amorphous InGaZnO4 (cooled at 270 K/ps), Ga atom (bonded to 4 O; 3.11 Å from the defect) at an O vacancy holding one H (charge +1; as H on metal; the missing O was bonded to 1 In and 2 Zn; nearest metals Zn at 1.8 Å, In at 2.2 Å, Zn at 2.3 Å, In at 2.8 Å and Ga at 3.1 Å)
functional: r2SCAN
remark: not checked against measurements; a learned potential made the glass; includes a lasting rearrangement of the glass; without the cell's charged background, about 0.2 eV higher per unit of positive charge; with the core hole its sign may differ
initial-state Ga 1s core-level shift (CLS) from the mean Ga binding energy in the defect-free film: 0.01 eV
Ga 1s binding energy shift in the initial-state approximation, relative to the same atom without the defect: 0.51 eV